DFT results

crystal & space group & system & method & result \\
\hline
K1 P3 Zn4 & R$\bar{3}$m & - & AMSET without the carriers' screening of phonons (r²SCAN's bands fitted to HSE06's, with spin-orbit coupling) & Fröhlich scattering fraction for electrons in the impurity-free crystal at 900 K 82 %; n-type power factor anisotropy at 900 K (AMSET, best-axis peak over worst-axis value at the same doping) 27.1; (S²σ)_max along the best-performing axis (n-type, T = 900 K, AMSET) 39.8 μW/(cm K²); σ (AMSET, n$_e$ = 10¹⁹ cm⁻³, T = 900 K) 20 S/cm; AMSET carrier mobility at an n-type doping level of 10¹⁹ cm⁻³ and T = 900 K 13 cm²/Vs \\
orthorhombic Sr2Si & Pnma & - & AMSET without the carriers' screening of phonons (r²SCAN's bands fitted to HSE06's, with spin-orbit coupling) & Fröhlich scattering fraction for electrons in the impurity-free crystal at 900 K 96 %; n-type power factor anisotropy at 900 K (AMSET, best-axis peak over worst-axis value at the same doping) 1.5; (S²σ)_max along the best-performing axis (n-type, T = 900 K, AMSET) 13.1 μW/(cm K²); σ (AMSET, n$_e$ = 10¹⁹ cm⁻³, T = 900 K) 42 S/cm; AMSET carrier mobility at an n-type doping level of 10¹⁹ cm⁻³ and T = 900 K 26 cm²/Vs \\
MgZn4Te5 & I-4 & temperature: 900, bands: hse06, carriers: electrons, doping: 19 & AMSET without the carriers' screening of phonons (r²SCAN's bands fitted to HSE06's, with spin-orbit coupling) & Fröhlich scattering fraction for electrons in the impurity-free crystal at 900 K 91 %; Fröhlich scattering rate for electrons in the pristine material at 900 K 82.3 per ps; AMSET thermopower at n = 10¹⁹ cm⁻³ and T = 900 K -210 uV/K \\
P3 Rb1 Zn4 & P4/mmm & - & AMSET without the carriers' screening of phonons (r²SCAN's bands fitted to HSE06's, with spin-orbit coupling) & Fröhlich scattering fraction for electrons in the impurity-free crystal at 900 K 89 %; n-type power factor anisotropy at 900 K (AMSET, best-axis peak over worst-axis value at the same doping) 71.5; (S²σ)_max along the best-performing axis (n-type, T = 900 K, AMSET) 8.4 μW/(cm K²); σ (AMSET, n$_e$ = 10¹⁹ cm⁻³, T = 900 K) 34 S/cm; AMSET carrier mobility at an n-type doping level of 10¹⁹ cm⁻³ and T = 900 K 21 cm²/Vs \\
N3 P1 Zn2 & Cmc2$_1$ & - & AMSET without the carriers' screening of phonons (r²SCAN's bands fitted to HSE06's, with spin-orbit coupling) & Fröhlich scattering fraction for electrons in the impurity-free crystal at 900 K 96 %; n-type power factor anisotropy at 900 K (AMSET, best-axis peak over worst-axis value at the same doping) 1.2; (S²σ)_max along the best-performing axis (n-type, T = 900 K, AMSET) 4.2 μW/(cm K²); σ (AMSET, n$_e$ = 10¹⁹ cm⁻³, T = 900 K) 31 S/cm; AMSET carrier mobility at an n-type doping level of 10¹⁹ cm⁻³ and T = 900 K 19 cm²/Vs \\
ordered BeTe$_{0.75}$Se$_{0.25}$ & P$\bar{4}$m2 & - & AMSET without the carriers' screening of phonons (r²SCAN's bands fitted to HSE06's, with spin-orbit coupling) & Fröhlich scattering fraction for electrons in the impurity-free crystal at 900 K 87 %; n-type power factor anisotropy at 900 K (AMSET, best-axis peak over worst-axis value at the same doping) 1.1; (S²σ)_max along the best-performing axis (n-type, T = 900 K, AMSET) 28.2 μW/(cm K²); σ (AMSET, n$_e$ = 10¹⁹ cm⁻³, T = 900 K) 53 S/cm; AMSET carrier mobility at an n-type doping level of 10¹⁹ cm⁻³ and T = 900 K 33 cm²/Vs \\
N3 Sc1 Y2 & P$\bar{3}$m1 & - & AMSET without the carriers' screening of phonons (r²SCAN's bands fitted to HSE06's, with spin-orbit coupling) & Fröhlich scattering fraction for electrons in the impurity-free crystal at 900 K 98 %; n-type power factor anisotropy at 900 K (AMSET, best-axis peak over worst-axis value at the same doping) 1.1; (S²σ)_max along the best-performing axis (n-type, T = 900 K, AMSET) 22.3 μW/(cm K²); σ (AMSET, n$_e$ = 10¹⁹ cm⁻³, T = 900 K) 60 S/cm; AMSET carrier mobility at an n-type doping level of 10¹⁹ cm⁻³ and T = 900 K 38 cm²/Vs \\
Br1 La1 O2 Sr1 & Cmcm & - & AMSET without the carriers' screening of phonons (r²SCAN's bands fitted to HSE06's, with spin-orbit coupling) & Fröhlich scattering fraction for electrons in the impurity-free crystal at 900 K 99 %; n-type power factor anisotropy at 900 K (AMSET, best-axis peak over worst-axis value at the same doping) 129.0; (S²σ)_max along the best-performing axis (n-type, T = 900 K, AMSET) 3.1 μW/(cm K²); σ (AMSET, n$_e$ = 10¹⁹ cm⁻³, T = 900 K) 4 S/cm; AMSET carrier mobility at an n-type doping level of 10¹⁹ cm⁻³ and T = 900 K 2 cm²/Vs \\